rev-vdW-DF2 predicts that LiScS₂ [P3̄m1, #164] has a theoretical electronic band gap of 1.31 eV.
r2SCAN+SOC predicts that MgV₃N [Pm3̄m, #221] has a theoretical electronic band gap of 0.00 eV.
r2SCAN-L gives L12 TiPd₃ (+1% equibiaxial strain in (001)) a theoretical electronic band gap of 0.00 eV.
HSE06 predicts that Hf₄RhIn [P4/mmm, #123] (-2.4% equibiaxial strain in (001)) has a theoretical electronic band gap of 0.00 eV.
LDA gives L10 AgPd [P4/mmm, #123] ((1,1) superlattice) a theoretical electronic band gap of 0.00 eV.
GW (G0W0@r2SCAN) predicts that Y₂Sc₂AlN₅ [R3̄m, #166] has a theoretical electronic band gap of 0.95 eV.
HSE06+D3 gives SrZnAsI [R3̄m, #166] (cell parameters taken from CaZnAsI) a theoretical electronic band gap of 1.51 eV.
HSE06 gives W₃Ti [Ama2, #40] (cell parameters taken from W₃Mo) a theoretical electronic band gap of 0.00 eV.
LC-ωPBE gives In6NP2As3 [P3m1] (+1% biaxial strain in the (0001) plane) a theoretical electronic band gap of 3.93 eV.
r2SCAN predicts that PtSiGe [Pmn2₁, #31] has a theoretical electronic band gap of 0.00 eV.
HSE06+D3 predicts that NBrCl [P1̄, #2] (+2.4% equibiaxial strain in (100)) has a theoretical electronic band gap of 3.21 eV.
HSE06+D3 gives tetragonal CHN a theoretical electronic band gap of 8.33 eV.